Simulation summary

r²SCAN run on CuGaHg2S4 (I-4) finished: formation energy = -0.46 eV/atom